r²SCAN run on MgHg3SeTe3 [R3m], Te-site As (As(Te)) (next to 1 Hg and 3 Mg), on 1 of 12 sublattice sites finished: substitution energy E_sub = 1.46 eV
SevenNet-l3i5 (machine-learned potential) run on Co-Pt-Zn compound CoPtZn2 [P4/mmm], Zn-site Al (Al(Zn)), on 1 of 16 sublattice sites finished: substitution energy E_sub = -1.02 eV